Calculated properties

crystal, case, theory, remark, result
amorphous Al2HfO5, In at the Hf position (In_Hf), HSE, this method failed its lab check; a learned potential made the glass, standard deviation over sites of the transition level above valence band (-2/-3) 0.48 eV; standard deviation over sites of the transition level above valence band (-1/-3) 0.29 eV
amorphous WO3, interstitial Cu atom (Cu_i), HSE, this method failed its lab check; a learned potential made the glass; the carrier often lies away from the defect, standard deviation over sites of the transition level above valence band (+3/+2) 0.43 eV
amorphous Si3N4, Cd on Si's site, HSE, this method failed its lab check in oxides; a learned potential made the glass, standard deviation over sites of the transition level above valence band (-1/-2) 0.26 eV
amorphous In2O3, interstitial Ni atom (Ni_i), HSE, this method failed its lab check; a learned potential made the glass; the carrier often lies away from the defect, standard deviation over sites of the transition level above valence band (+4/+3) 0.66 eV; standard deviation over sites of the transition level above valence band (+4/+2) 0.29 eV
amorphous TiO2, interstitial Pt, HSE, this method failed its lab check; a learned potential made the glass, standard deviation over sites of the transition level above valence band (+4/+3) 0.51 eV; standard deviation over sites of the transition level above valence band (+4/+2) 0.27 eV
amorphous Ga2O3, Cu at the Ga position (Cu_Ga), HSE, this method failed its lab check; a learned potential made the glass, standard deviation over sites of the transition level above valence band (0/-1) 0.25 eV